{"formula": "tetragonal NiAu₄Ag", "sg": "P4/mmm", "case": "shear strain of +4.5% between the [100] and [001] directions", "xc": "DFT-LDA", "average DOS within approximately ±0.2 eV of the Fermi level [states/eV per atom]": 0.421, "strain energy E_s [meV per atom]": 7.844, "shear stress τ [GPa]": 3.585}
{"formula": "Cs4ZnP2", "sg": "R-3m", "case": "-1.6% biaxial strain in the (0001) plane", "xc": "SevenNet-l3i5+D3(BJ) (machine-learned potential)", "strain energy E_s [meV per atom]": 1.734, "mean in-plane stress σ_∥ (positive = tensile) [GPa]": -0.410}
{"formula": "monoclinic Mg₃CdSSeTe₂", "sg": "Cm", "case": "at 3 gigapascals", "xc": "r2SCAN meta-GGA", "total (electronic + ionic) dielectric constant": 7.4}
{"formula": "AlTaO4", "sg": "F-43m", "xc": "DFT (PBEsol)", "lowest q = 0 optical phonon frequency ν_opt (minus sign if imaginary) [cm-1]": 47.14}